First-principles data

- Si(100)-(2×1):F with one F on each dimer atom, etch step (*Si)SiF3 → *SiF + SiF2(g) (SiF2 leaving; once the site has reacted with 2 F2), 1.18 nm² cell: transition-state theory on rev-vdW-DF2//r2SCAN+rVV10 (remark: r2SCAN+rVV10 missed its lab check on barriers; the products lie above the transition state) log10 of the barrier-crossing rate constant in s⁻¹ at 25 °C -19.6, log10 of the barrier-crossing rate constant in s⁻¹ at 250 °C -5.6, log10 of the barrier-crossing rate constant in s⁻¹ at 600 °C 1.9
- a-SiO₂ (4.1 OH/nm²), reaction O-H* + AlMe3 → O-AlMe2* + CH4 (first ligand exchange), 1.45 nm² cell: transition-state theory on RPBE//r2SCAN+rVV10 (remark: r2SCAN+rVV10 missed its lab check on barriers; one patch of a glass that a learned potential made) decadic logarithm of the unimolecular rate constant (s⁻¹) for reaction of the adsorbed complex at 100 °C 9.2, decadic logarithm of the unimolecular rate constant (s⁻¹) for reaction of the adsorbed complex at 200 °C 10.0, decadic logarithm of the unimolecular rate constant (s⁻¹) for reaction of the adsorbed complex at 300 °C 10.5
- Cl-covered Si(001)-(2×1) with rebonded SB step edges, apart from the reacting sites, reaction Cl* + H* → HCl(g) (recombinative desorption) at two neighbouring rebonded atoms at a step's foot (Ge-Cl and Ge-H), 4.73 nm² cell: transition-state theory on HSE06-D3(BJ)//r2SCAN+rVV10 (remark: r2SCAN+rVV10 missed its lab check on barriers; a state with two lone dangling bonds may have a lower, spin-polarized form; the products lie above the transition state; the saddle may be that of another motion) log₁₀ of the first-order rate constant for barrier crossing at 400 °C, in s⁻¹ 0.2, log₁₀ of the first-order rate constant for barrier crossing at 600 °C, in s⁻¹ 3.5, log₁₀ of the first-order rate constant for barrier crossing at 800 °C, in s⁻¹ 5.5, log₁₀ of the first-order rate constant for barrier crossing at 1000 °C, in s⁻¹ 6.9
- α-AlF3(01-12) at its sixfold site, ligand transfer F* + Hhfac → hfac* + HF, which hands hfac to a top Al atom (originally bonded to 6 F), 1.92 nm² cell: transition-state theory on ωB97M-V//r2SCAN+rVV10 (remark: r2SCAN+rVV10 missed its lab check on barriers) common logarithm of the elementary-step rate constant in s⁻¹ at 150 °C, referenced to the adsorbed state -2.9, common logarithm of the elementary-step rate constant in s⁻¹ at 250 °C, referenced to the adsorbed state 0.2, common logarithm of the elementary-step rate constant in s⁻¹ at 350 °C, referenced to the adsorbed state 2.4
- β-Si₃N₄(0001) with mixed NH₂ (6.0 per nm²) and NH (6.0 per nm²) termination, reaction N-H* + MoCl5 → N-MoCl4* + HCl (first ligand exchange), 1.50 nm² cell: transition-state theory on HSE06-D3(BJ)//r2SCAN+rVV10 with a ωB97M-V cluster correction (remark: r2SCAN+rVV10 missed its lab check on barriers; a lower path may exist) log k (base 10, s⁻¹) referenced to the adsorbed state, T = 100 °C 9.5, log k (base 10, s⁻¹) referenced to the adsorbed state, T = 200 °C 10.0, log k (base 10, s⁻¹) referenced to the adsorbed state, T = 300 °C 10.3, log k (base 10, s⁻¹) referenced to the adsorbed state, T = 400 °C 10.5
- hydroxylated alpha-Al₂O₃ (0001) surface with 15.3 bridging OH groups per square nanometre, reaction O-MoCl4* + H2O → O-MoCl3(OH)* + HCl (co-reactant's ligand exchange; following O-H* + MoCl5 → O-MoCl4* + HCl; the grafted Mo is bonded to one O of the surface), 1.37 nm² cell: transition-state theory on rev-vdW-DF2//r2SCAN+rVV10 (remark: r2SCAN+rVV10 missed its lab check on barriers; the products lie above the transition state) log k (base 10, s⁻¹) referenced to the adsorbed state, T = 300 °C 5.4, log k (base 10, s⁻¹) referenced to the adsorbed state, T = 400 °C 6.3